* substitutional Si on the Sc sublattice at the Σ3 (112)/[1-10] STGB in L1_2 Al3Sc, solute replacing Sc at 3.5 Å from the GB plane, coverage of 1 atom per 1.64 nm²: r²SCAN (remark: not checked against measurements) ΔE_seg from a substitutional site in bulk Al3Sc (negative = attractive) -0.43 eV
* Cl_Sc substitutional defect at the coincidence-site interface of Al3Sc(111) and Ta-terminated WC-structured TaN(0001), Sc-site substitutional solute 0.5 Å off the interface plane, 1 solute per 0.87 nm², 1:4 surface-cell ratio, 0° in-plane rotation, TaN under -1.6% and -1.6% strain: r²SCAN (remark: not checked against measurements; an idealized interface, with no sites tried inside the TaN) ΔE_seg from a substitutional site in bulk Al3Sc (negative = attractive) -1.18 eV